Computed values

| Compound | Space group | System | Functional | Result | experimental value |
|---|---|---|---|---|---|
| Mo₄Ti | Fmmm, No. 69 | - | WC | DOS near EF (about ±0.2 eV) 0.805 states/eV per atom | - |
| HT-lithium cobalt oxide | - | +1% [0001] uniaxial strain | vdW-DF-cx | lowest ω_opt(Γ) (< 0 if imaginary) 288.5 cm^-1 | - |
| AlCoCuTi | P4mm, No. 99 | under biaxial strain of +0.8% in the (001) plane | PET-OMat-S (machine-learned potential) | volume per atom 13 Å3/atom | - |
| ZrGeO4 | P2/c | - | DFT-PBE | lowest ω_opt(Γ) (< 0 if imaginary) 114.5 cm^-1 | - |
| GeO₂Pd | R-3m, No. 166 | under biaxial strain of -2.4% in the (0001) plane | MACE-MPA-0 (machine-learned potential) | volume per atom 12 Å3/atom | - |
| LaAlO3 | I4/mcm | - | DFT-PBE | hole conductivity effective mass (directional harmonic mean) 1.415 m₀ | - |
| AlIn₂Sb₄Tl | P-4m2, No. 115 | - | MACE-MPA-0 (machine-learned potential) | bulk modulus B 42 GPa | - |
| Se₆Sn₂Ti | C2/m, No. 12 | - | PBE+D3(BJ) | minimum first-shell distance around Ti 2.584 Å; maximum first-shell bond length around titanium 2.587 Å | - |
| CsSSeTi | Pmm2, No. 25 | - | PET-OMat-S (machine-learned potential) | E_f -1.0 eV per atom | - |
| Cd₃HgSe₅Zn | Cm, No. 8 | 67% unlike-species pairs, Cm ordering | DFT-r2SCAN | volume per atom 28 Å3/atom | - |
| stannite copper zinc germanium selenide | I-42m, No. 121 | +3% biaxial (001) strain at constant perpendicular cell length | PBE+D3(BJ) | energy difference ΔE with respect to the unstrained lattice 16.31 meV/atom; avg. in-plane stress (+ = tension) 3.696 GPa | - |
| CrO₄S | Pnma, No. 62 | - | PBE+U | volume per atom 13 Å3/atom | - |
| CdO₄SnZn | Pmma, No. 51 | - | MACE-MPA-0+D3(BJ) (machine-learned potential) | bulk modulus B 137 GPa | - |
| Mo₂Se₈TaW | Pmm2, No. 25 | under biaxial strain of +3% in the (010) plane | PBE+D3(BJ) | energy difference ΔE with respect to the unstrained lattice 22.86 meV/atom; avg. in-plane stress (+ = tension) 5.850 GPa | - |
| FePtSe2 | P-3m1 | - | DFT-PBE | net magnetization 0.7 μ_B/atom | - |
| Cu₆NbTaTe₈ | P-42m, No. 111 | under biaxial strain of +0.8% in the (110) plane | DFT-PBEsol | energy difference ΔE with respect to the unstrained lattice 0.686 meV/atom; avg. in-plane stress (+ = tension) 0.592 GPa | - |
| zirconia | P4₂/nmc, No. 137 | - | DFT-PBEsol | E_f -3.5 eV per atom | ZrO2 (baddeleyite, P21/c): formation enthalpy -1100.6 kJ/mol |
| GaInMg₃O₆ | R3m, No. 160 | -3% [0001] uniaxial strain | DFT-PBEsol | mean transverse strain ε_trans 0.917 % | - |
| Zr3N2 | R-3c | -1% biaxial strain in the (10-10) plane | SevenNet-l3i5 (machine-learned potential) | volume per atom 15 Å3/atom | - |
| AlI₆Ti | R3, No. 146 | - | rVV10 | E_f -1.1 eV per atom | - |
| PbCaVO4 | I4mm | - | DFT (LDA) | E_f -2.5 eV per atom | - |
| scandium aluminate | R3m, No. 160 | - | TPSS | E_f -3.1 eV per atom | - |
| gallium telluride | - | two-dimensional structure | WC | hole conductivity effective mass (directional harmonic mean) 2.021 m₀ | - |
| HgPbTe₂ | R-3m, No. 166 | under an applied pressure of 3 GPa | DFT-PBEsol | volume per atom 29 Å3/atom | - |
| B-tantalum pentoxide | - | - | DFT-PBEsol | electron band mass 1.80 m₀ | - |
| ordered CdS₀.₅Te₀.₅ | P3m1, No. 156 | - | DFT-PBEsol | volume per atom 29 Å3/atom | - |
| F₄K₂OTe | Cmcm, No. 63 | under an applied pressure of 5 GPa | HSE06@PBE | calculated E_gap 6.4 eV | - |
| Br₃CuPRb₄ | P-6m2, No. 187 | - | RPBE | volume per atom 43 Å3/atom | - |
| IrRu₃ | Pmm2, No. 25 | under biaxial strain of +0.75% in the (010) plane | DFT-PBEsol | volume per atom 14 Å3/atom | - |
| MgO₂Pb | - | two-dimensional structure, under an in-plane biaxial strain of -1.5% | DFT-PBE | calculated direct gap Eg,dir 3.341 eV | - |
| Co4V2O9 | P-3c1 | - | DFT-r2SCAN | maximum local spin moment 2.650 Bohr magnetons | - |
| MoS₂Se₂Ta | P3m1, No. 156 | fixed MoReS₂Se₂ cell | DFT-PBEsol | DOS near EF (about ±0.4 eV) 0.345 states/eV per atom | - |